Calculated properties

| compound | space group | functional | result | observed |
|---|---|---|---|---|
| B1 rubidium fluoride | - | r2SCAN0 | optical dielectric constant 1.97; lowest zone-center optical phonon frequency 160 cm⁻¹; maximum phonon frequency ω_max at Γ (with NAC) 278 cm⁻¹ | electronic permittivity = 1.96 |
| Na2CdSiO4 | I-42m | DFT-r2SCAN | optical dielectric constant 2.85; lowest zone-center optical phonon frequency 114 cm⁻¹; maximum phonon frequency ω_max at Γ (with NAC) 943 cm⁻¹; mean polar phonon frequency 259 cm⁻¹ | - |
| Cd2ZnS3 | Imm2, no. 44 | DFT-r2SCAN | optical dielectric constant 5.51; lowest zone-center optical phonon frequency 52 cm⁻¹; maximum phonon frequency ω_max at Γ (with NAC) 325 cm⁻¹; mean polar phonon frequency 240 cm⁻¹ | - |
| Ca2MoO4 | Pbam | DFT-HSE06 | optical dielectric constant 4.17; lowest zone-center optical phonon frequency 112 cm⁻¹; maximum phonon frequency ω_max at Γ (with NAC) 691 cm⁻¹ | - |
| iron tetrapolyvanadate | P21/c, no. 14 | HSE06, on the structure from r2SCAN+U | optical dielectric constant 4.04 | - |
| monoclinic aluminum niobate | C2/m, no. 12 | r2SCANh | optical dielectric constant 3.75; lowest zone-center optical phonon frequency 126 cm⁻¹; maximum phonon frequency ω_max at Γ (with NAC) 1060 cm⁻¹ | - |
| AlS | R3m | DFT-r2SCAN | optical dielectric constant 5.08; lowest zone-center optical phonon frequency 90 cm⁻¹; maximum phonon frequency ω_max at Γ (with NAC) 500 cm⁻¹; mean polar phonon frequency 378 cm⁻¹ | - |
| cubic perovskite barium stannate | - | DFT-r2SCAN | optical dielectric constant 4.35; lowest optic-mode frequency ω_opt,min 132 cm⁻¹; maximum phonon frequency ω_max at Γ (with NAC) 710 cm⁻¹ | electronic permittivity = 3.3 (cubic perovskite, single crystal) |